At the HSE06 hybrid DFT level, a neutral vacancy on the Ga sublattice in Ca2GaBi4 (I4/mmm) (28-atom supercell, elemental reference states) (remark: doubtful: it includes the strain energy of another functional's geometry) shows an energy of formation of 0.08 eV. At the WC level, a neutral Ta antisite on the Al site in Ta2Ir2AlSb (Fdd2) (24-atom supercell, elemental reference states) (remark: doubtful: it includes the strain energy of another functional's geometry) shows an energy of formation of 3.01 eV. According to GGA-PBEsol, a neutral vacancy on the In sublattice (site 4 of 6) in In6GaAlN8 (Pm) (32-atom supercell, elemental reference states) has an energy of formation of 6.41 eV. According to TM, a neutral vacancy on the W sublattice (next to 1 Ge and 9 Si) in VW4Ge2Si8 (Fmm2) (45-atom supercell, elemental reference states) (remark: doubtful: it includes the strain energy of another functional's geometry) has an energy of formation of 3.73 eV. At the DFT-LDA level, a neutral Br vacancy (14-fold site) in BaHBr2 (P2/m) (32-atom cell, from the pure elements) (remark: doubtful: it includes the strain energy of another functional's geometry) shows an energy of formation of 4.47 eV. At the r²SCAN+SOC level, a neutral vacancy on the Te sublattice (site 4 of 4) in NbWTe4 (P-3m1) (48-atom supercell, elemental reference states) (remark: doubtful: it includes the strain energy of another functional's geometry) shows an energy of formation of 1.70 eV. According to GGA-PBEsol, a neutral vacancy on the Pd sublattice (site 5 of 5) in Pd14AuBi (P4/mmm) (32-atom supercell, elemental reference states) has an energy of formation of 1.21 eV. At the r2SCAN meta-GGA level, neutral F at an interstitial site in BaTi2AlO6 (Cm) (30-atom supercell, elemental reference states) shows an energy of formation of -1.59 eV. At the GGA-PBEsol level, a neutral Te vacancy (5-fold site) in La4Te7 (Cmm2) (33-atom cell, La-rich) (remark: doubtful: it relaxed to a cell whose proportions differ from the given one's by over 8%) shows an energy of formation of 1.14 eV. According to MACE-MPA-0+D3(BJ) (machine-learned potential), a neutral Ba vacancy in NaBaHgSb (F-43m) (32-atom cell, from the pure elements) has an energy of formation of 2.30 eV. At the r2SCAN meta-GGA level, a neutral vacancy on the Ti sublattice in Ti4MoIr3 (I4/mmm) (32-atom supercell, elemental reference states) shows an energy of formation of 3.09 eV. According to r²SCAN-L, a neutral vacancy on the Si sublattice (site 3 of 4) in Si7C5Ge2 (Imm2) (28-atom supercell, elemental reference states) (remark: doubtful: it includes the strain energy of another functional's geometry) has an energy of formation of 0.55 eV. According to DFT-LDA, a neutral Zn vacancy in CdHgZn2Se4 (Pmm2) (32-atom cell, from the pure elements) (remark: doubtful: it includes the strain energy of another functional's geometry) has an energy of formation of 3.21 eV. At the PET-OMAD-S (machine-learned potential) level, a neutral In interstitial in Sr2In (P31m) (27-atom cell, Sr-rich) shows an energy of formation of 0.29 eV. At the HSE06 hybrid DFT level, a neutral Yb vacancy in YbCoIn5 (P4/mmm) (28-atom cell, from the pure elements) (remark: doubtful: it includes the strain energy of another functional's geometry) shows an energy of formation of 2.02 eV. At the r²SCAN+rVV10 level, the neutral Te self-interstitial in Cd5HgSe4Te2 (Cm) (36-atom supercell, elemental reference states) (remark: doubtful: it includes the strain energy of another functional's geometry) shows an energy of formation of 1.57 eV. At the HSE06 hybrid DFT level, a neutral vacancy on the Te sublattice (site 2 of 2) in Pb3SSeTe (P3m1) (36-atom supercell, elemental reference states) (remark: doubtful: it includes the strain energy of another functional's geometry) shows an energy of formation of 2.06 eV. At the HSE06 hybrid DFT level, a neutral vacancy on the Ru sublattice in BaY3Ru (P6_3/mmc) (30-atom supercell, elemental reference states) (remark: doubtful: it includes the strain energy of another functional's geometry) shows an energy of formation of 2.07 eV. According to DFT-LDA, a neutral vacancy on the Sc sublattice (next to 6 Ga and 1 Ge) in Sc4Ga3Ge (Pmm2) (32-atom supercell, elemental reference states) (remark: doubtful: it includes the strain energy of another functional's geometry) has an energy of formation of 3.46 eV. At the r2SCAN meta-GGA level, a neutral vacancy on the Te sublattice (site 1 of 2) in Y4SiSbTe2 (P2/m) (32-atom supercell, elemental reference states) shows an energy of formation of 4.23 eV. At the r²SCAN+D3(BJ)-ATM+SOC level, a neutral vacancy on the vanadium sublattice in Zr2VAl3 (R-3m) (24-atom supercell, elemental reference states) (remark: doubtful: it includes the strain energy of another functional's geometry) shows an energy of formation of 1.91 eV. According to GGA-PBEsol, a neutral P antisite on the Ga site (site 1 of 2) in InGa2AlP4 (Amm2) (32-atom supercell, elemental reference states) has an energy of formation of 2.41 eV. At the r2SCAN meta-GGA level, a neutral Ga interstitial in BaGaP2O8 (C2/m) (36-atom cell, from the pure elements) shows an energy of formation of -6.35 eV. At the vdW-DF2 level, a neutral vacancy on the O sublattice (site 1 of 2) in monoclinic barium carbonate (40-atom supercell, elemental reference states) (remark: doubtful: it includes the strain energy of another functional's geometry) shows an energy of formation of 4.49 eV.